YCuTeS (Pnma) by r²SCAN+D4 => magnetization M 0.00 Bohr magnetons per atom
PbGeF8 (C2/m) by r²SCANh => magnetization M 0.00 Bohr magnetons per atom